First-principles data

Ag$_2$Ga$_2$Sn [#12] by r2SCAN → minimum Ag–Ga interatomic distance 2.65 angstrom, distance between nearest gallium atoms 2.65 angstrom, minimum Ag–Sn interatomic distance 2.80 angstrom
Ba$_2$ErNpS$_6$ [#14] by r²SCAN+rVV10 → minimum Np–S interatomic distance 2.59 angstrom, minimum Er–S interatomic distance 2.66 angstrom, minimum Ba–S interatomic distance 3.15 angstrom
Sc3TiIn4 [P4/mmm] by r2SCAN → minimum Ti–In interatomic distance 3.03 angstrom, distance between nearest indium atoms 3.13 angstrom, distance between nearest scandium atoms 3.13 angstrom
SrIrSi [#64] by r2SCAN → minimum Ir–Si interatomic distance 2.25 angstrom, minimum Sr–Ir interatomic distance 3.30 angstrom
Ca$_2$InGe$_2$ [#127] by r2SCAN → distance between nearest germanium atoms 2.52 angstrom, minimum In–Ge interatomic distance 2.89 angstrom, minimum Ca–Ge interatomic distance 3.08 angstrom
FrYbTe2 [R-3m] by r²SCAN+rVV10 → minimum Yb–Te interatomic distance 3.08 angstrom, minimum Fr–Te interatomic distance 3.85 angstrom
BaAl(BO$_3$)F$_2$ [#190] by r2SCAN → minimum B–O interatomic distance 1.37 angstrom, minimum Al–O interatomic distance 1.79 angstrom, minimum Al–F interatomic distance 1.84 angstrom, minimum Ba–F interatomic distance 2.87 angstrom
Ti2Mn [I4/mcm] by r2SCAN → minimum Ti–Mn interatomic distance 2.62 angstrom
SrSnGe [P63/mmc] by r2SCAN → minimum Sn–Ge interatomic distance 2.74 angstrom, minimum Sr–Ge interatomic distance 3.19 angstrom, minimum Sr–Sn interatomic distance 3.41 angstrom
Hf$_2$Zr$_3$Rh [#65] by r2SCAN → minimum Hf–Rh interatomic distance 2.71 angstrom, minimum Zr–Rh interatomic distance 3.00 angstrom, minimum Hf–Zr interatomic distance 3.06 angstrom
La2CdB10O19 [C2] by r2SCAN → minimum B–O interatomic distance 1.33 angstrom, minimum La–O interatomic distance 2.24 angstrom, minimum Cd–O interatomic distance 2.31 angstrom
Rb2KPuF6 [P21/c] by r²SCAN+U → minimum Pu–F interatomic distance 2.28 angstrom, minimum K–F interatomic distance 2.59 angstrom, minimum Rb–F interatomic distance 2.80 angstrom
Sr$_2$RhSn$_8$ [#123] by r2SCAN → minimum Rh–Sn interatomic distance 2.81 angstrom, distance between nearest tin atoms 2.98 angstrom, minimum Sr–Sn interatomic distance 3.37 angstrom
Rb$_2$SrF$_4$ [#61] by r2SCAN → minimum Sr–F interatomic distance 2.39 angstrom, minimum Rb–F interatomic distance 2.70 angstrom
C$_{15}$H$_{13}$N$_3$O$_5$ [#2] by r²SCAN+rVV10 → minimum H–O interatomic distance 0.99 angstrom, minimum H–N interatomic distance 1.02 angstrom, minimum C–H interatomic distance 1.08 angstrom, minimum O–N interatomic distance 1.23 angstrom, minimum C–O interatomic distance 1.25 angstrom, minimum C–N interatomic distance 1.29 angstrom
K$_3$Sc$_3$ZrSe$_8$ [#166] by r²SCAN+rVV10 → minimum Sc–Se interatomic distance 2.71 angstrom, minimum Zr–Se interatomic distance 2.71 angstrom, minimum K–Se interatomic distance 3.23 angstrom
Sr$_2$Ca$_4$Bi$_3$F$_2$ [#139] by r²SCAN+rVV10 → minimum Ca–F interatomic distance 2.46 angstrom, minimum Sr–F interatomic distance 2.68 angstrom, minimum Ca–Bi interatomic distance 3.19 angstrom
Mg$_5$Al [#189] by r2SCAN → distance between nearest magnesium atoms 3.04 angstrom, minimum Mg–Al interatomic distance 3.07 angstrom
C$_{18}$H$_{15}$ClN$_2$O$_2$ [#2] by r²SCAN+rVV10 → minimum H–N interatomic distance 1.02 angstrom, minimum C–H interatomic distance 1.08 angstrom, minimum C–O interatomic distance 1.22 angstrom, minimum C–N interatomic distance 1.34 angstrom, distance between nearest carbon atoms 1.38 angstrom, minimum C–Cl interatomic distance 1.73 angstrom
Sc$_5$Rh$_6$Cu [#71] by r2SCAN → minimum Sc–Rh interatomic distance 2.62 angstrom, minimum Rh–Cu interatomic distance 2.74 angstrom
trigonal Cs3NaSc2Cl9 [P-3m1, no. 164] by r²SCAN+rVV10 → minimum Sc–Cl interatomic distance 2.49 angstrom, minimum Na–Cl interatomic distance 2.71 angstrom, minimum Cs–Cl interatomic distance 3.61 angstrom
Ag$_2$P$_2$O$_7$ [#12] by r2SCAN → minimum P–O interatomic distance 1.51 angstrom, minimum Ag–O interatomic distance 2.12 angstrom
TiPd$_2$Zn$_3$ [#99] by r2SCAN → minimum Pd–Zn interatomic distance 2.64 angstrom, distance between nearest zinc atoms 2.65 angstrom, minimum Ti–Pd interatomic distance 2.67 angstrom
CaLa$_3$GaSi$_3$ [#25] by r2SCAN → distance between nearest silicon atoms 2.51 angstrom, minimum Ga–Si interatomic distance 2.56 angstrom, minimum Ca–Ga interatomic distance 3.13 angstrom, minimum La–Si interatomic distance 3.16 angstrom
Rb$_2$NiAs$_2$ [#63] by r²SCAN+rVV10 → minimum Ni–As interatomic distance 2.34 angstrom, minimum Rb–Ni interatomic distance 3.28 angstrom, minimum Rb–As interatomic distance 3.48 angstrom
Y$_2$Pd$_4$Au$_3$ [#12] by r2SCAN → distance between nearest gold atoms 2.76 angstrom, minimum Pd–Au interatomic distance 2.78 angstrom, minimum Y–Pd interatomic distance 2.80 angstrom
half-Heusler TiNiPb [F-43m] by r2SCAN → minimum Ni–Pb interatomic distance 2.60 angstrom, minimum Ti–Ni interatomic distance 2.60 angstrom
Sc$_8$IrPd$_2$ [#12] by r2SCAN → minimum Sc–Pd interatomic distance 2.62 angstrom, minimum Sc–Ir interatomic distance 2.72 angstrom
Cu$_2$SO$_4$ [#15] by r2SCAN → minimum S–O interatomic distance 1.49 angstrom, minimum Cu–O interatomic distance 1.91 angstrom
Y2NiRh4P3 [P-4m2] by r2SCAN → minimum Rh–P interatomic distance 2.26 angstrom, minimum Ni–Rh interatomic distance 2.37 angstrom, minimum Y–Rh interatomic distance 3.06 angstrom
YRhSb [#62] by r2SCAN → minimum Rh–Sb interatomic distance 2.64 angstrom, minimum Y–Rh interatomic distance 3.08 angstrom
Ca$_3$SiO [#221] by r2SCAN → minimum Ca–O interatomic distance 2.35 angstrom, minimum Ca–Si interatomic distance 3.32 angstrom